Calculated properties

r2SCAN+rVV10 predicts that the reaction Si-H* + Zr(NMe2)4 → Si-Zr(NMe2)3* + HNMe2 (ligand exchange on a hydrogen-ended surface) on Si(111), with one H on each top Si atom (1.15 nm² cell) has a length of the new Zr-Si bond in the product of 2.84 Å.